Calculated properties

Within DFT-r2SCAN, a Be substitutional on Ti in Ti2AlN (No. 194) is found to have a magnetic moment of Be of 0 μB, a relaxation volume of -3.6 Å³ and a shortest Be-N distance of 1.82 Å.
Be diffusing by the vacancy mechanism in Al (No. 225) (replacing aluminum, with an aluminum-site vacancy as its partner) was studied in DFT-r2SCAN, where its magnetic moment of Be (in the lowest state) equals 0 μB, its relaxation volume (in the lowest state) equals -10.5 Å³ and its shortest Be-Al distance (in the lowest state) equals 2.75 Å.